First-principles data

1. SiO2 on a 4H-SiC(11-20) substrate, O vacancy with added H (charge +1; 0.7 Å into the amorphous SiO2 from the interface; nearest its centre are H at 1.2 Å, O at 1.3 Å and Si at 1.6 Å) in a stack: PBEsol on HSE06 geometries (remark: atoms' shifts narrowly missed their lab check; one small model of the interface; the passivant doesn't stay bonded at the defect) defect-induced initial-state O 1s core-level shift for one atom 1.3 Å from the defect center 2.76 eV, defect-induced initial-state Si 2p core-level shift for one atom 1.6 Å from the defect center 1.13 eV, defect-induced initial-state Si 2p core-level shift for one atom 2.1 Å from the defect center 0.50 eV, defect-induced initial-state O 1s core-level shift for one atom 2.3 Å from the defect center 1.27 eV, defect-induced initial-state O 1s core-level shift for one atom 2.5 Å from the defect center 0.80 eV, defect-induced initial-state C 1s core-level shift for one atom 2.5 Å from the defect center 0.99 eV
2. a regular O atom (as a self-trapping site) near the interface of amorphous Al2O3 on amorphous InGa3Zn2O8, 0.1 Å into the amorphous InGa3Zn2O8 from interface 1, at a site bonded to 1 Al + 1 Ga: TASK (remark: one site in one model; shallow levels aren't counted) lowest-formation-energy charge state across the whole amorphous InGa3Zn2O8 band gap 0.00 e